Simulation summary

Within DFT (PBE), FeNbO4 (Cmmm) (remark: not the ground state) is found to have a total magnetic moment per atom of 0.83 μ_B/atom.
SrFe2ZrO6 (R32) was studied in DFT (PBEsol), where its total magnetic moment per atom equals 0.00 μ_B/atom.
PdFeZn2 (P4/mmm) (on the lattice of PdPtZn2) was studied in r2SCAN meta-GGA, where its total magnetic moment per atom equals 0.71 μ_B/atom.
ZrVH3 (No. 63) was studied in DFT (PBE), where its total magnetic moment per atom equals 0.12 μ_B/atom.